{"formula": "Si-N cleavage by aqueous HF/H₃PO₄ in a Si(CH₃)₂(NH₂)-NHSiH₃ cluster representing SiCN", "case": "3 more waters included explicitly, 1 mol dm⁻³ etchant with its components already associated, proceeds associatively", "xc": "r2SCAN-D4/SMD//B3LYP-D4", "remark": "this method missed its lab check; the vibrations don't confirm a saddle", "Gibbs energy of the third transition state relative to the separated reactants (Si-N breaks, 25 °C) [kJ/mol]": -28.2}
{"formula": "Si-N bond breaking by 2 HF (aqueous, Si3N4 cluster model Si(OH)F₂-NHSiH₃)", "case": "3 more waters included explicitly, 1 mol dm⁻³ etchant with its components already associated, proceeds associatively", "xc": "r2SCAN-D4/SMD//B3LYP-D4", "remark": "this method missed its lab check; no saddle was found, so a constrained structure stands in for it", "Gibbs energy of the third transition state relative to the separated reactants (Si-N breaks, 25 °C) [kJ/mol]": -9.1}
{"formula": "the aqueous cleavage of the Si-N bond of Si(NHSiH3)2(NH2)-NHSiH3 (a cluster model of silicon nitride) by HF with HCl", "case": "3 further explicit waters, etchant at 1 mol/L, its parts already together, associative path", "xc": "PBE0-D3(BJ)/SMD//B3LYP-D4", "remark": "this method missed its lab check", "Gibbs energy of the third transition state relative to the separated reactants (Si-N breaks, 25 °C) [kJ/mol]": -46.5, "Gibbs energy of the product complex relative to the separated reactants (25 °C) [kJ/mol]": -101.2}
{"formula": "acid-hydrolytic rupture of the Si–N linkage of Si(NH₂)₂(OH)-NHSiH₃ (a molecular model of silicon nitride) by H₃O⁺ in aqueous media", "case": "2 additional explicit water molecules, 1 M etchant, associative mechanism", "xc": "PBE0-D3(BJ)/SMD//B3LYP-D4", "remark": "this method missed its lab check; in ωB97M-V/SMD it lies below a neighboring minimum, so is no barrier from that side", "Gibbs energy of the third transition state relative to the separated reactants (Si-O forms, 25 °C) [kJ/mol]": -38.7}
{"formula": "bond-cleaving attack of HF, accompanied by H₃PO₄, on the Si–N bond of the Si3N4 cluster model Si(OH)F₂-NHSiH₃ in water", "case": "3 more waters included explicitly, 1 mol dm⁻³ etchant with its components already associated, proceeds associatively", "xc": "ωB97M-V/C-PCM//B3LYP-D4", "remark": "this method missed its lab check; no saddle was found, so a constrained structure stands in for it", "Gibbs energy of the third transition state relative to the separated reactants (Si-N breaks, 25 °C) [kJ/mol]": -0.9}
{"formula": "silicon nitride wet-etch step in which water, aided by H₃PO₄, cleaves the Si-N bond of the model cluster Si(NH₂)(OH)₂-NH₂ in aqueous solution", "case": "3 additional explicit water molecules, 1 M etchant, associative mechanism", "xc": "PBE0-D3(BJ)/SMD//B3LYP-D4", "remark": "this method missed its lab check", "Gibbs energy of the third transition state relative to the separated reactants (Si-N breaks, 25 °C) [kJ/mol]": -36.4}
{"formula": "the aqueous cleavage of the Ge-O bond of Ge(OH)3-OGe(OH)3 (a cluster model of GeO2) by HF2⁻", "case": "6 further explicit waters, etchant at 1 mol/L, associative path", "xc": "LC-ωPBE-D3(BJ)/SMD//B3LYP-D4", "remark": "this method missed its lab check; in ωB97M-V/SMD it lies below a neighboring minimum, so is no barrier from that side; the vibrations don't confirm a saddle", "Gibbs energy of the third transition state relative to the separated reactants (Ge-O breaks, 25 °C) [kJ/mol]": 15.1}